[r2SCAN] ScGeO3 (space group P-31m): density = 3.93 g/cm³, energy above the convex hull of competing phases = 90 meV/atom, cohesive energy per atom = 5.97 eV/atom
[r2SCAN] Li2Zn6Al15TaO32 (space group R-3m): density = 4.67 g/cm³, cohesive energy per atom = 5.83 eV/atom
[r2SCAN+rVV10] (As4S6)(S8)3 (space group R3): density = 2.23 g/cm³, energy above the convex hull of competing phases = 38 meV/atom, cohesive energy per atom = 3.09 eV/atom
[r2SCAN] Na2RhN (space group Immm): density = 3.85 g/cm³, energy above the convex hull of competing phases = -65 meV/atom, cohesive energy per atom = 3.25 eV/atom, electronic DOS g(E_F) = 0.20 per eV per atom
[r2SCAN+rVV10] RbTaSe2 (space group P6_3/mmc): density = 7.52 g/cm³, energy above the convex hull of competing phases = 118 meV/atom, cohesive energy per atom = 4.67 eV/atom
[r2SCAN+D4] germanium selenide (GeSe) (space group P-3m1): density = 4.86 g/cm³; vs expt.: GeSe (orthorhombic, Pnma): density 5.52 g/cm³
[r2SCAN] Ti6IrPt6Ge2As5 (space group P1): density = 9.88 g/cm³, energy above the convex hull of competing phases = 20 meV/atom, cohesive energy per atom = 5.46 eV/atom
[r2SCAN] Li4OBrCl (space group P4/nmm): density = 2.67 g/cm³, energy above the convex hull of competing phases = 15 meV/atom, cohesive energy per atom = 3.60 eV/atom
[r2SCAN] Y2ThSiON4 (space group Cmc21): density = 6.20 g/cm³, energy above the convex hull of competing phases = 217 meV/atom, cohesive energy per atom = 6.50 eV/atom
[r2SCAN+U] Ba2NiPtO6 (space group P-3m1): density = 7.25 g/cm³, energy above the convex hull of competing phases = 14 meV/atom
[r2SCAN] LuGaO3 (space group P63cm): density = 8.23 g/cm³, energy above the convex hull of competing phases = 12 meV/atom, cohesive energy per atom = 6.13 eV/atom; vs expt.: LuGaO3 (phase not stated): density 8.8 g/cm³
[r2SCAN] Zr2Mo3C5 (space group P-6m2): density = 7.85 g/cm³, energy above the convex hull of competing phases = 32 meV/atom, cohesive energy per atom = 7.10 eV/atom, electronic DOS g(E_F) = 0.16 per eV per atom